{"compound": "(1 0 0)-oriented IrRh₂Fe₂LiO₈ surface", "space_group": "P4₃2₁2, no. 96", "method": "r2SCAN+U", "work function [eV]": 4.86}
{"compound": "triiron silicide (Fe₃Si)", "space_group": "Pm-3n, no. 223", "system": "(1 1 1) facet", "method": "DFT-r2SCAN", "work function [eV]": 4.27}
{"compound": "(1 3 0)-oriented W₃SiC surface", "space_group": "Cmcm, no. 63", "method": "DFT-r2SCAN", "work function [eV]": 4.47}
{"compound": "La2BiO2", "space_group": "I4/mmm", "system": "(103) surface", "method": "r2SCAN+rVV10", "work function [eV]": 2.91}
{"compound": "(1 1 0)-oriented NiYbSi₂ surface", "space_group": "Cmcm, no. 63", "system": "spin polarization neglected", "method": "DFT-r2SCAN", "work function [eV]": 3.23}
{"compound": "RaAg", "space_group": "Cmcm", "system": "(150) surface", "method": "DFT-r2SCAN", "work function [eV]": 2.32}
{"compound": "(1 1 0)-oriented Y₅SiS₄ surface", "space_group": "I4/m, no. 87", "method": "DFT-r2SCAN", "work function [eV]": 2.21}
{"compound": "(1 0 2)-oriented Mg₂YSi₂ surface", "space_group": "P4/mmm, no. 123", "method": "DFT-r2SCAN", "work function [eV]": 3.75}
{"compound": "(0 0 1)-oriented Co₂KGe₂ surface", "space_group": "I4/mmm, no. 139", "method": "DFT-r2SCAN", "work function [eV]": 1.27}
{"compound": "VO2", "space_group": "Pbcn", "system": "(100) surface", "experimental value": "VO2 (P21/c): work function = 4.81 eV", "method": "DFT-r2SCAN", "work function [eV]": 6.05}
{"compound": "(1 1 1)-oriented IrNiY₂ surface", "space_group": "Fm-3m, no. 225", "system": "spin polarization neglected", "method": "DFT-r2SCAN", "work function [eV]": 3.03}
{"compound": "(1 0 0)-oriented Mg₂LiSbP surface", "space_group": "Cmcm, no. 63", "method": "DFT (LDA)", "work function [eV]": 4.11}
{"compound": "(2 1 1)-oriented Nb₂Ti surface", "space_group": "P2₁/m, no. 11", "method": "r2SCAN+rVV10", "work function [eV]": 4.56}
{"compound": "NbP2", "space_group": "C2/m", "system": "(111) surface", "method": "DFT-r2SCAN", "work function [eV]": 4.69}
{"compound": "(1 0 0)-oriented BiPb₂In surface", "space_group": "I4/mmm, no. 139", "method": "DFT-r2SCAN", "work function [eV]": 3.93}
{"compound": "(0 6 1)-oriented BeNaB₄ surface", "space_group": "Cmcm, no. 63", "method": "r2SCAN+rVV10", "work function [eV]": 3.80}
{"compound": "SrOs3RhB4", "space_group": "P2", "system": "(101) surface", "method": "DFT-r2SCAN", "work function [eV]": 2.66}
{"compound": "(30-31)-oriented IrCo₃ surface", "space_group": "P6₃/mmc, no. 194", "method": "DFT-r2SCAN", "work function [eV]": 4.84}
{"compound": "(2 2 1)-oriented Tc₂WNb surface", "space_group": "Fm-3m, no. 225", "method": "DFT-r2SCAN", "work function [eV]": 4.07}
{"compound": "(0 1 0)-oriented NbHfMgN₃ surface", "space_group": "Imm2, no. 44", "method": "DFT-PBEsol", "work function [eV]": 2.53}
{"compound": "(11-21)-oriented Al₃Fe₂V surface", "space_group": "P-3m1, no. 164", "method": "DFT-r2SCAN", "work function [eV]": 4.44}
{"compound": "(1 1 4)-oriented CuSrB₃As surface", "space_group": "I4/mmm, no. 139", "method": "DFT-r2SCAN", "work function [eV]": 3.92}
{"compound": "(0 0 1)-oriented TcTi₃O surface", "space_group": "P4/nmm, no. 129", "method": "DFT-PBEsol", "work function [eV]": 2.46}
{"compound": "TiSn", "space_group": "P63/mmc", "system": "(10-10) surface", "method": "DFT-r2SCAN", "work function [eV]": 4.71}
{"compound": "(0001)-oriented RhTlSe₂ surface", "space_group": "R-3m, no. 166", "method": "DFT-r2SCAN", "work function [eV]": 3.13}
{"compound": "(0 0 1)-oriented AuMg₂ surface", "space_group": "P4/nmm, no. 129", "method": "DFT-r2SCAN", "work function [eV]": 3.63}
{"compound": "(0001)-oriented SnIn₃O₆ surface", "space_group": "R-3, no. 148", "method": "DFT-r2SCAN", "work function [eV]": 4.02}
{"compound": "(0 1 0)-oriented Ga₂K₃N₃ surface", "space_group": "Cmcm, no. 63", "method": "DFT-r2SCAN", "work function [eV]": 2.40}
{"compound": "(2 1 0)-oriented AlInY₄Si₄ surface", "space_group": "P4/m, no. 83", "method": "DFT-r2SCAN", "work function [eV]": 4.16}
{"compound": "PdBi2", "space_group": "I4/mmm", "system": "(001) surface", "method": "r2SCAN+rVV10", "work function [eV]": 3.82}
{"compound": "(1 1 0)-oriented Pt₂NiTi surface", "space_group": "P4/mmm, no. 123", "system": "spin polarization neglected", "method": "DFT-r2SCAN", "work function [eV]": 4.40}
{"compound": "(0001)-oriented NiTa₂Se₆ surface", "space_group": "P-3m1, no. 164", "method": "r2SCAN+rVV10", "work function [eV]": 5.56}